Calculations on an Al atom (bonded to 4 O at 1.70 to 1.80 Å; 2.3 Å from the defect's centre; at the interface) at interstitial H (charge +1; 1.5 Å into the amorphous SiO2 from the interface) in a stack of all-amorphous Al2O3-on-SiO2 stack with PBEsol ΔSCF on HSE06 geometries (remark: atoms' shifts narrowly missed their lab check; one small model of the interface; includes a wider rearrangement of the stack; the frozen core made Al's shifts 12% off in test molecules) yield an initial-state part of the Al 2p shift (relative to the same atom without the defect) of 0.29 eV and a final-state (screening) part of the Al 2p shift (relative to the same atom without the defect) of 0.05 eV.
Calculations on the Y–H complex (Y_Zr–H_i) in monoclinic ZrO2 (space group P2_1/c) (charge +1, spin 1/2, about C1 symmetry, nucleus: Zr with 7 O at 2.08 to 2.19 Å, 2.08 Å from the atom with the most spin) with PBEsol on HSE06 geometries (remark: a lower, rearranged state exists; the isotropic part is numerically unsure by about 3 MHz; the isotropic part lacks core polarization) yield an isotropic ⁹¹Zr hyperfine coupling a of 9.55 MHz.
With HISS, we obtain for substitutional K on the Al site (KAl) in AlN (spin state with total moment 1 μB for defect charge -1 and 0 μB for defect charge -2) (remark: this method missed its lab check) a transition level above valence band (-1/-2) of 2.67 eV and a transition level below conduction band (-1/-2) of 3.95 eV.
With DFT-HSE06, we obtain for the Ga–O complex (Ga_In–O_i) in c-In2O3 (charge +1, spin 1/2, on the In site with 6 O at a mean 2.19 Å, about C1 symmetry, nucleus: In with 6 O at 2.13 to 2.24 Å, 4.7 Å from the atom with the most spin) (remark: the isotropic part lacks core polarization) a principal ¹¹⁵In hyperfine value (smallest in size) of -5.97 MHz, a principal ¹¹⁵In hyperfine value (middle in size) of -9.08 MHz and a principal ¹¹⁵In hyperfine value (largest in size) of -9.34 MHz.
With r²SCAN ΔSCF on r²SCAN+rVV10 geometries, we obtain for a surface Pt atom (bonded to 9 Pt, and to Ta of the adsorbate; 0.1 Å above the adsorbate-free surface's top heavy atom; one of 2 alike) beside the adsorbed product of the step TaCl5 → TaCl4* + Cl* on pristine Pt(111) (coverage 0.94 × 10¹⁴ cm⁻²) (remark: its lab check passed, but had no case like this; the program warned about the relaxation's electronic state; the product may have lower forms) a core-level Pt 4f7/2 binding energy (from the Fermi level, calibrated to one measured line) of 71.26 eV, a core-level Pt 4f7/2 binding-energy shift (relative to the substrate's own line) of 0.19 eV, an initial-state part of the Pt 4f7/2 shift (relative to the substrate's own line) of -0.17 eV and a final-state (screening) part of the Pt 4f7/2 shift (relative to the substrate's own line) of 0.36 eV.
Calculations on the reaction P(SiH3)3(g) + Cl* → P(SiH3)2* + SiH3Cl(g) (exchange with a surface group; the two bonds swap partners) at a surface Si atom on 2×1-reconstructed silicon (001) surface passivated with chlorine (in-plane supercell area of 2.36 nm²) with r²SCAN+rVV10 yield a zero-point correction to the activation barrier (from the adsorbed state) of 0.07 eV, a zero-point correction to the transition-state energy (relative to the separated reactants) of 0.07 eV, a zero-point correction to the adsorption energy before reaction of 0.01 eV and a zero-point correction to the reaction energy (from the separated reactants to the separated products) of 0.04 eV.
Calculations on BHF2(a) → BF2(a) + H(a) on the Rh(111) facet with harmonic transition-state theory on rev-vdW-DF2 (remark: this method missed its lab check on barriers; no saddle, as the path falls straight to the products; a reactant or product has no intact minimum) yield a log10 of the backward rate constant in s⁻¹ (300 °C, per site at unit coverages) of 4.4.
Calculations on a single Br atom inserted into amorphous Ti35Si22N43 (single cell, lowest-energy site, Ti neighbors at 2.52, 2.63, 2.69 and 2.71 Å, no ZPE) with DFT-r2SCAN (remark: not checked against measurements; a site's energy may be too low, if the glass itself settled; a most stable site has a host atom moved to another place, and a lower one may have been missed; a learned potential made the glass) yield a solution energy at the most stable site (per atom, from Br2 gas) of -0.26 eV.